DFT results

Formula; Case; Theory; Remark; Isotropic ¹³C hyperfine coupling a [MHz]; Axial ¹³C hyperfine coupling b (A∥ = a + 2b) [MHz]
4H-SiC; vacancy–phosphorus defect pair (Va_{Si}–P_{Si}), 4H polytype, charge -1, spin 1, on the hexagonal site of Si and the quasi-cubic site of Si, about Cs symmetry, nucleus: C with 4 Si at 1.88 to 1.91 Å, 2.95 Å from the atom with the most spin, mean of 2 alike; r2SCAN on HSE06 geometries; in a test radical the isotropic part was over 25% off the all-electron value; 8.51; 2.81